At the optB88-vdW//rev-vdW-DF2 level, the elementary step Al(CH3)Br2* + * → AlBr2* + CH3* on Mo(111) (remark: this method puts whole depositions too far uphill) shows a reaction energy (each species adsorbed separately) of 0.09 eV. According to r2SCAN+rVV10//rev-vdW-DF2, CH3CH(CH3)CH(CH3)CH3* → CH3CH(CH3)C(CH3)CH3* + H* on Ru(10-11) (remark: not checked against measurements) has a reaction energy (each species adsorbed separately) of -0.26 eV. According to rev-vdW-DF2//r2SCAN+rVV10, the reaction Ru(tmm)(CO)3 → Ru(tmm)(CO)2* + CO (Ru(tmm)(CO)3 = tricarbonyl(trimethylenemethane)ruthenium) on a-SiO2 slab with 4.1 surface OH per nm² (1.45 nm² supercell) (remark: not checked against measurements; one patch of a glass that a learned potential made; the slab has a lower form) has a reaction energy (from the separated reactants to the adsorbed products) of 0.93 eV, a reaction energy (from the separated reactants to the separated products) of 0.98 eV and a desorption energy of the gaseous product of 0.05 eV.